Task: estimate the DFT-PBEsol result for Mn substituting for Cu at the (211) twin boundary in θ-CuAl2 (one solute atom per 0.74 nm²) (remark: not checked against measurements).
Answer: Rice-Wang change in the work of separation per solute atom (negative if embrittling) (solute at its most stable site on either fracture surface) -0.14 eV